| Crystal | Space group | Case | Functional | Remark | Result |
|---|---|---|---|---|---|
| the reaction SiH2Br2* → SiH2Br* + Br* on Mo(110) | - | - | harmonic transition-state theory on optB88-vdW//rev-vdW-DF2 | the same calculation in rev-vdW-DF2 missed its lab check on barriers; it probably has a faster way to split; further bonds break past the saddle | log10(k_f/s⁻¹) at 200 °C 12.2; log10(k_f/s⁻¹) at 300 °C 12.3; log10(k_f/s⁻¹) at 400 °C 12.4; base-10 logarithm of the per-site reverse rate constant in s⁻¹ at 300 °C and unit coverages 2.8; reactive sticking coefficient at 300 °C (log10) 0.0 |
| InGaZnO4 | P2/m | W on In's site next to a vacancy of Ga, with its cations ordered, in its lowest form at each charge | DD-r2SCAN | not checked against measurements | trace of the relaxation volume tensor for q = +2, E_F at the VBM 5.2 Å3; relaxation volume in charge state +2 with the Fermi level at the conduction band minimum 12.6 Å3 |
| amorphous HfO2 (6.7 F nm⁻²) | - | reaction HfCl2* + F* + HCl(g) → HfCl3* + HF(g) at a top Hf atom (originally bonded to 5 F and 1 O), surface unit cell of 1.19 nm² | rev-vdW-DF2//r2SCAN+rVV10 | not checked against measurements; a state may be metastable; one patch of a glass that a learned potential made; the surface is metastable, as it has a lower form | reaction energy of the ligand's uptake 0.26 eV |
| gas-phase dissociative electron attachment e⁻ + MgMe(NH2) → MgMe + NH2⁻ | - | - | r2SCAN-D4//ωB97X-D3(BJ) | not checked against measurements | thermodynamic threshold energy at 0 K 2.83 eV |
| molybdenite (MoS2) | P63/mmc, #194 | P interstitial defect (P(i)) | DD-RSH-CAM | a lower state may be missing; this method missed its lab check | highest stable defect charge state 0.00 e; lowest value of q among the stable charge states -1 e |
| reaction Ni(Cp)* → Ni* + (Cp)* on Al/Ni-terminated NiAl(110) precovered with 2.1 I per nm² | - | 0.94 nm² surface supercell | optB88-vdW//rev-vdW-DF2 | this method puts whole depositions too far uphill | reaction energy with each species adsorbed separately 1.10 eV |
| cyclo[C(CH2CH3)(SiI3)CHCHCHCH]* → cyclo[C(CH2CH3)(SiI2)CHCHCHCH]* + I* on Ni/Si-terminated NiSi(111) | - | - | RPBE//rev-vdW-DF2 | not checked against measurements | reaction energy with each species adsorbed separately -1.34 eV |
| CHC adsorbed on Al/Ir-terminated IrAl(110) | - | - | rev-vdW-DF2 | - | net adsorbate charge (Bader partitioning of the electron density) -1.10 e; Δφ on adsorption at 1.02 nm² per adsorbate -0.33 eV; ω_max of the adsorbate (harmonic) 3028 cm-1 |
| an adlayer of CH3 on Ru(10-15) | - | 1.35 nm² cell | RPBE//rev-vdW-DF2 | - | integral adsorption energy per adsorbate at 10.3 nm⁻² (negative if bound) -1.27 eV; integral adsorption energy per adsorbate at 11.1 nm⁻² (negative if bound) -1.19 eV |
| aqueous [CoF6]³⁻ | - | octahedral, singlet | B3LYP-D4/C-PCM with 12 explicit outer waters | a species may have a lower form | d_avg(Co–F) 1.871 Å; number of H-bonds donated by the solute to the outer waters 0.00; total number of HBs accepted from the outer solvating waters 12 |
| otherwise hydrogen-terminated Ge(110) surface | - | band of the Ge-Si stretch of SiH bonded to two Cl and Ge (one mode per cell) at the reacting site after the step SiH2Cl2(g) → SiHCl2* + H* (at two bonded surface atoms (bare Ge and bare Ge)), 1.4 nm² supercell | r2SCAN+rVV10 | the product may have lower forms | mean internuclear distance r of the bonds taking part in the stretch 2.398 Å; longitudinal Cartesian force constant between the bonded atoms 8.1 eV/Å²; weight of the assigned motion in the band 67 % |
| amorphous SiO2 with 4.1 OH/nm² | - | reaction O-H* + Ru(PhEt)(Et-chd) → O-Ru(PhEt)(Et-chd·H)* (Ru(PhEt)(Et-chd) = (1-ethyl-1,4-cyclohexadiene)(ethylbenzene)ruthenium) at a full inhibitor layer of (dimethylamino)trimethylsilane (bound by SiMe3(NMe2) + H* → SiC3H9* + C2H7N; 2.8 per nm²), less one molecule per cell,, 10 Pa gas pressure, 1.45 nm² cell | transition-state theory on ωB97M-V//r2SCAN+rVV10 | not checked against measurements; an unconfirmed saddle; one patch of a glass that a learned potential made; the product can fall back, so it assumes a further step that takes 1 s; the slab has a lower form; with estimated vibrations | log10 of the net turnover frequency in s⁻¹ at 150 °C, neglecting competing reactions -14.1; log10 of the net turnover frequency in s⁻¹ at 250 °C, neglecting competing reactions -14.6; log10 of the net turnover frequency in s⁻¹ at 350 °C, neglecting competing reactions -14.9 |